Simulation summary

At the r2SCAN molecular dynamics level, the recoil ejection of HfF3 from the surface of HF-dosed clean amorphous HfO2, 15.1 HF/nm² (recoil: 14.88 eV to whole HfF3, direction: outward normal, Hf-F bonds to surface: 3, depth of group's Hf below highest atom: 1.54 Å, cell: 1.19 nm², temperature: 0 K, one trajectory) (remark: may be off, as the trajectory didn't conserve energy well; a learned potential made the glass) shows an off-normal angle of the HfF5 trajectory as it gets clear of the surface of 11 deg, a lateral center-of-mass kinetic energy of HfF5 upon detachment from the surface of 0.21 eV, a kinetic part of the HfF5 rovibrational energy at escape of 2.18 eV, a kinetic energy Ek of the slab as the HfF5 comes free of the surface of 0.83 eV and a largest slab-atom displacement at the moment the ejected HfF5 comes clear of 1.81 Å.